First-principles data

Gd3Au3Bi4 (No. 220), Si on the Bi site, substitution level 1/16 / PBEsol / calculated widest gap near the Fermi level 0.224 eV / calculated gap between filled and empty levels 0.000 eV